Task: estimate the r2SCAN result for LaRu3C (Pm-3m).
Answer: volume 14.9 Å³/atom

Task: estimate the r2SCAN result for ThMnGe (P4/nmm).
Answer: density 9.21 g/cm³, energy above competing phases 33 meV/atom, cohesive energy 4.92 eV/atom and states at Fermi level 0.32 per eV per atom

Q: What does VASP (HSE06 on PBE+U geometries) give for the Ca dopant in Al10Ga26N36?
A: The level above the valence edge is 0.9343 eV, the barrier to hole capture is 0.109 eV, the log10 of the hole capture coefficient is -6.46 cm³/s and the DLTS peak temperature is 416 K.

Q: What does PBE give for the Pd/Rh(100) system at a growth temperature of 450 K and a deposition flux of 0.125 monolayers/s?
A: The terrace barrier is 0.725 eV.

Task: estimate the r2SCAN+rVV10 result for the (001) YOBr surface (P4/nmm).
Answer: semilocal ionisation energy 7.26 eV and semilocal electron affinity 2.39 eV

Q: What does PBE give for the H3C–Si–O–Si(O)(O)–OH surface dimer under +2% strain?
A: The strain and crowding energy is 0.15 eV per dimer and the ionisation energy is 4.26 eV.

Q: What does r2SCAN give for KRhIn3 (Pm-3m)?
A: The formation energy is -0.33 eV/atom.

Q: What does r2SCAN ΔSCF with a full core hole give for a surface of H3C–Si–Si–NH2 dimers strained by −0.5%?
A: The Si 2p shift of the right atom is 0.57 eV.